DFT results

With DD-PBE0 on HSE06 geometries, we obtain for Pd on Al's site in wurtzite AlN [P63mc] (charge +1, spin 1, about C3v symmetry, nucleus: Al with 4 N at 1.87 to 1.89 Å, 3.18 Å from the atom with the most spin, mean of 6 alike) (remark: the isotropic part lacks core polarization) an isotropic ²⁷Al HFCC of -1.22 MHz and a ²⁷Al dipolar hyperfine coupling b (A∥ = a_iso + 2b) of 0.78 MHz. With PBE0-D3(BJ)//ωB97X-D3(BJ), we obtain for the bimolecular gas-phase abstraction step F + Ga(C2H5)3 → Ga(CH3CH)(C2H5)2 + HF (remark: the same calculation in ωB97M-V missed its lab check on activation energies; the saddle lies below the separated products) a ΔH‡ (298 K, doublet path, vs. separated reactants) of -191.2 kJ/mol. Calculations on a single Pb adatom on Nb(110) with r2SCAN+rVV10 yield a shortest adatom–Nb bond length at the saddle point of the hop with the lowest activation energy of 2.92 Å, a height above the topmost atom of the clean surface at the saddle point of the lowest-barrier hop of 2.44 Å, a net atomic charge from Bader analysis at the saddle of the easiest hop of -0.18 e and an abs(ms) of the adatom from Hirshfeld partitioning, saddle point of the lowest-barrier hop of 0.00 Bohr magnetons. With optB88-vdW//rev-vdW-DF2, we obtain for TiO_ad → Ti_ad + O_ad on TiN (100) (N/Ti termination) (remark: the same calculation in rev-vdW-DF2 missed its lab check) an activation energy (Ea) relative to the adsorbed reactant state of 2.29 eV. Calculations on a surface Mo atom (bonded to 10 Mo, and to O of the adsorbate; 0.2 Å above the adsorbate-free surface's top heavy atom) beside intact adsorbed Hf(MeCp)2Me(OMe) on bare Mo(110) (coverage 0.65 per nm²) with RPBE ΔSCF on r2SCAN+rVV10 geometries (remark: its lab check passed, but had no case like this; partly dissociated, with a bond stretched by over 18%; at best metastable, as a reacted form is lower) yield a Mo 3d5/2 core-level binding energy (CLBE, Fermi-level reference, aligned to one measured peak) of 227.98 eV and a Mo 3d5/2 core-level shift with respect to the substrate line of 0.09 eV. Calculations on a surface C atom (bonded to 3 H, and to C of the adsorbate; 0.1 Å below the adsorbate-free surface's top heavy atom) beside reacted COS (turned into C2H3OS (with CH3 from the slab, on Si)) on trimethylsilylated α-cristobalite SiO2(101) (2.4 OSiMe3/nm², 2.4 OH/nm²) (coverage 0.61 × 10¹⁴ cm⁻²) with HSE06 ΔSCF on r2SCAN+rVV10 geometries (remark: its lab check passed, but had no case like this; one of several forms of this termination; other products may be lower) yield a BE(C 1s) relative to E_vac of the surface prior to adsorption (single-line experimental calibration) of 290.04 eV. Calculations on F on N's site at the threading edge (a-type) dislocation in GaN [P63mc] (Burgers vector 1/3⟨11-20⟩, line along [0001], glide plane (1-100), core structure: 8 ring, one defect per 10.4 Å of line) with DFT (r2SCAN) yield a nearest-neighbor distance of F in bulk, q = +2 of 2.21 Å and a net charge on the fluorine atom from Löwdin population analysis, for the bulk defect with total charge +2 of -0.41 e. With TASK, we obtain for interstitial O near the interface of SiO2 on Si(111) (0.5 Å into the Si from interface 2, bonded to 2 Si at charge 0, bonded to 2 Si at charge -2) (remark: one site in one model; shallow levels aren't counted) a thermodynamically stable charge state across the entire band gap of Si of 0.00 e. With optB86b-vdW on r2SCAN geometries, we obtain for In migration by the vacancy mechanism in NbSi2 [P6222] (on Si's site, paired with a vacancy of Si) (remark: not checked against measurements; activation energies built on it missed their lab check) a migration barrier Em (∥ [001]) of 0.90 eV, an upper limit on the migration energy for diffusion in all three dimensions of 0.98 eV and an energy of the highest solute–vacancy exchange transition state above the lowest-energy solute–vacancy pair of 0.51 eV. With rev-vdW-DF2, we obtain for SiH4 adsorbed on Co/Si-terminated CoSi(100) precovered with 0.6 iPr-dad per nm² (1.56 nm² cell, iPr-dad: 1,4-diisopropyl-1,4-diazabutadiene) (remark: this method missed its lab check on clean surfaces; an adsorbed state may be short-lived) an adsorption energy (negative values indicate binding) of -1.21 eV. With DFT (PBEsol), we obtain for a single Al adatom on monolayer WS2 under 3% of biaxial tension (remark: the same calculation in r2SCAN+rVV10 missed its lab check on metal adatoms) an adsorption energy relative to the free atom (negative = bound) of -1.560 eV. Calculations on rupture of the Si-N bond of SiF3-N(SiH3)2 (cluster model of silicon nitride) by CH3COOH in aqueous solution (plus 3 explicit H2O, etchant conc. 1 M, proceeding associatively) with LC-ωPBE-D3(BJ)/SMD//B3LYP-D4 (remark: this method missed its lab check; another of the molecules may react from a side branch more easily; ωB97M-V's Si-N barriers are far below those from measured etch rates) yield a Gibbs free energy barrier at 25 °C (largest rise from the reactants or any preceding minimum) of 40.4 kJ/mol and a base-10 logarithm of the per-bond Eyring rate in s⁻¹ at 25 °C and an etchant concentration of 1 mol L⁻¹ of 5.7.